crystal, space group, theory, calculated electronic band gap [eV]
Al₃Si₃Y₂, "Pmmm, no. 47", PBEsol, 0.00